Calculated properties

HSE06 ΔSCF on r2SCAN+rVV10 geometries gives an Al atom (bonded to C and 2 Cl, and to 2 O of the surface) of intact adsorbed AlMeCl2 on (-111)-oriented monoclinic HfO2 after surface hydroxylation (2.3 × 10¹⁴ terminal and 2.3 × 10¹⁴ bridging OH groups/cm²) (coverage 0.76 × 10¹⁴ cm⁻²) (remark: not checked against measurements; a bond of the surface opens) a core-level Al 2p3/2 binding-energy shift (relative to Al bonded to C and 2 Cl in gaseous AlMeCl2) of -2.53 eV.
HSE06 gives a substitutional calcium impurity at the yttrium site (Ca_{Y}) in yttrium aluminum garnet (Y3Al5O12) (remark: a lower state may be missing; the host's gap may be too narrow; not checked against measurements) a transition level above valence band (+1/-1) of 0.77 eV and a transition level below conduction band (+1/-1) of 5.51 eV.
r2SCAN on HSE06 geometries gives a substitutional tungsten impurity at the gallium site (W_{Ga}) in IGZO in P2/m, No. 10 (Ga and Zn ordered in rows, charge +1, spin 1, about Cs symmetry, nucleus: Ga with 5 O at 1.86 to 2.17 Å, 3.36 Å from the atom with the most spin, mean of 2 alike) a net spin on the atom (in its Voronoi cell) of 0.004 electrons.
HSE06 predicts that H interstitial near the interfaces of HfO2 on SiO2 on Si(001) (4.8 Å into amorphous HfO2 from interface 2 = first SiO2/HfO2 boundary, +1 state bonded to 1 O, -1 state bonded to 3 Hf) (remark: one site in one model; one charge is only metastable; the H stays a proton, with its electrons on the stack's own atoms; this method missed its lab check) has a transition level above valence band of Si (0/-1) of -1.10 eV, a transition level below conduction band of Si (0/-1) of 2.23 eV, a transition level above valence band of amorphous SiO2 (0/-1) of 2.44 eV, a transition level below conduction band of amorphous SiO2 (0/-1) of 5.03 eV, a transition level above valence band of amorphous HfO2 (0/-1) of 2.13 eV and a transition level below conduction band of amorphous HfO2 (0/-1) of 3.43 eV.